First-principles data

HfMo3N4 (Pm-3m), on the lattice of HfTi3N4 by HSE06 => calculated band gap 0.00 eV